DFT results

Formula, System, Method, Remark, "Core-level Mo 3d5/2 binding energy (from the Fermi level, calibrated to one measured line) [eV]", Core-level Mo 3d5/2 binding-energy shift (relative to the substrate's own line) [eV], Initial-state part of the Mo 3d5/2 shift (relative to the substrate's own line) [eV], Final-state (screening) part of the Mo 3d5/2 shift (relative to the substrate's own line) [eV]
bare Mo(110), "surface Mo atom (bonded to 10 Mo, and to N of the adsorbate; 0.1 Å above the adsorbate-free surface's top heavy atom) beside intact adsorbed pyridine, coverage 0.89 per nm²", r2SCAN ΔSCF on r2SCAN+rVV10 geometries, "its lab check passed, but had no case like this", 227.96, 0.07, 0.17, -0.10